{"compound": "(101)-oriented alpha-cristobalite SiO2 with 4.9 Q3 Si-OH surface sites per nm²", "system": "band of the O-H stretch of hydrogen-bonded OH bonded to Hf and Si (one mode per cell) at the reacting site after the step O-HfI3* + H → O-HfI2* + HI (earlier: HfI4 binds at O-H and loses I as HI), 1.6 nm² supercell", "method": "r2SCAN+rVV10", "remark": "the product may have lower forms", "⟨d⟩ of the stretching bonds [Å]": 0.977, "bond-projected interatomic force constant in Cartesian coordinates [eV/Å²]": 43.1, "H···O hydrogen bond distance [Å]": 2.15}